Calculated properties

Formula  Space group  Case  Method  Remark  Result
ordered W0.5Mo0.5Te2  Pmn21  2D sheet, 1-layer slab  PBE+D3(BJ)  -  N(E) within ~0.2 eV of E_F 0.199 states/eV per atom
(100) IrCoGeSi surface  P21  film thickness 13.8 Å  DFT (r2SCAN)  -  N(E) within ~0.2 eV of E_F 0.599 states/eV per atom
In-Co compound InCo  Pm-3m  -  vdW-DF-cx  -  N(E) within ~0.2 eV of E_F 0.774 states/eV per atom; mean Fermi speed 2.698 10⁵ m/s; spin polarization near the Fermi level 23.76 %; largest local spin magnetic moment μ_spin 0.185 μB
SbAs  R3m  (11-20) surface, 18.3 Å film  r²SCAN+D4  -  N(E) within ~0.2 eV of E_F 0.170 states/eV per atom
Co-Pd compound CoPd  R-3m  (10-10)-oriented surface, film thickness 6.1 Å  DFT (PBEsol)  -  N(E) within ~0.2 eV of E_F 1.204 states/eV per atom; spin polarization near the Fermi level -75.65 %; largest local spin magnetic moment μ_spin 2.010 μB
tantalum vanadium silicide Ta2V3Si  P63/mmc  (10-10)-oriented surface, film thickness 4.2 Å  DFT (PBEsol)  -  N(E) within ~0.2 eV of E_F 1.462 states/eV per atom
(010) orthorhombic platinum monosilicide surface  Pnma  film thickness 7.2 Å  DFT (r2SCAN)  -  N(E) within ~0.2 eV of E_F 0.349 states/eV per atom
Nb-Rh-Ga compound Nb2RhGa  Pmmm  (110)-oriented surface, film thickness 6.9 Å  DFT (PBE)  -  N(E) within ~0.2 eV of E_F 0.800 states/eV per atom
(100) ordered TiGe0.5Si1.5 surface  C2  film thickness 4.2 Å  DFT (PBEsol)  -  N(E) within ~0.2 eV of E_F 0.640 states/eV per atom
HfTiGeSi3  C2  (100) surface, 4.3 Å film  DFT (PBEsol)  -  N(E) within ~0.2 eV of E_F 0.627 states/eV per atom
Zr2TiN3  Immm  -  DFT-LDA  -  N(E) within ~0.2 eV of E_F 0.385 states/eV per atom
body-centered cubic elemental tantalum  -  -  DFT (r2SCAN)  -  N(E) within ~0.2 eV of E_F 1.275 states/eV per atom; mean Fermi speed 6.073 10⁵ m/s
Fe-Co-Ni compound Fe2CoNi  P4/mmm  -  DFT (PBE)  -  N(E) within ~0.2 eV of E_F 1.228 states/eV per atom; spin polarization near the Fermi level -74.97 %; largest local spin magnetic moment μ_spin 2.761 μB
scandium niobium boride ScNbB2  Pmn21  (100)-oriented surface, film thickness 4.7 Å  DFT (PBE)  -  N(E) within ~0.2 eV of E_F 0.533 states/eV per atom
1T-TiSe2  P-3m1  sheet, 1 layer  DFT (PBE)  -  N(E) within ~0.2 eV of E_F 0.302 states/eV per atom
strontium palladium arsenide SrPd2As2  I4/mmm  (100)-oriented surface, film thickness 4.4 Å  PBE+rVV10L  -  N(E) within ~0.2 eV of E_F 0.447 states/eV per atom
palladium nickel germanide PdNiGe2  Pmn21  (100)-oriented surface, film thickness 3.5 Å  DFT (PBEsol)  -  N(E) within ~0.2 eV of E_F 0.576 states/eV per atom
(110) ordered In0.25Al0.75 surface  Pmmm  film thickness 7.2 Å  DFT (PBE)  doubtful  N(E) within ~0.2 eV of E_F 0.484 states/eV per atom
ω-Zr  P6/mmm  (0001) surface, 14.5 Å film  AM05  -  N(E) within ~0.2 eV of E_F 1.210 states/eV per atom
(10-10) ordered Sn0.5Ge0.5 surface  P-3m1  11.1-Å-thick slab passivated with hydrogen  DFT (r2SCAN)  doubtful  N(E) within ~0.2 eV of E_F 0.045 states/eV per atom
indium monobismuthide (InBi)  P4/nmm  (100)-oriented surface, film thickness 14.9 Å  DFT-LDA  -  N(E) within ~0.2 eV of E_F 0.446 states/eV per atom
YPt2Ga2  I4/mmm  (100) surface, 8.3 Å film  DFT (PBE)  -  N(E) within ~0.2 eV of E_F 0.540 states/eV per atom
Cu2Sb2Se5  P-3m1  2D sheet, 1-layer slab  PBE+D3(BJ)  -  N(E) within ~0.2 eV of E_F 0.595 states/eV per atom
(110) bcc elemental iron surface  -  film thickness 11.8 Å  DFT (PBEsol)  -  N(E) within ~0.2 eV of E_F 1.056 states/eV per atom; spin polarization near the Fermi level 23.93 %; largest local spin magnetic moment μ_spin 2.423 μB
Hf2Ti2CN  Cmmm  -  rev-vdW-DF2  -  N(E) within ~0.2 eV of E_F 0.530 states/eV per atom
zinc silicon diphosphide (ZnSiP2)  P3m1  -  SCAN  -  N(E) within ~0.2 eV of E_F 0.157 states/eV per atom; mean Fermi speed 3.215 10⁵ m/s
(100) MnP-type nickel monosilicide surface  Pnma  film thickness 10.2 Å  DFT (PBEsol)  -  N(E) within ~0.2 eV of E_F 0.432 states/eV per atom
hafnium tantalum carbide HfTa2C3  Immm  (010)-oriented surface, film thickness 4.5 Å  DFT (PBEsol)  -  N(E) within ~0.2 eV of E_F 0.409 states/eV per atom
Ag-Co-Al compound AgCoAl  I4mm  -  RPBE  -  N(E) within ~0.2 eV of E_F 0.473 states/eV per atom; mean Fermi speed 4.350 10⁵ m/s
orthorhombic iridium monosilicide  -  -  r²SCAN+SOC  -  N(E) within ~0.2 eV of E_F 0.373 states/eV per atom
HfSeTe  P3m1  -  rev-vdW-DF2  -  N(E) within ~0.2 eV of E_F 0.222 states/eV per atom; mean Fermi speed 3.808 10⁵ m/s
hafnium nitride Hf4N3  I4/mmm  (100)-oriented surface, film thickness 6.7 Å  DFT (r2SCAN)  -  N(E) within ~0.2 eV of E_F 0.515 states/eV per atom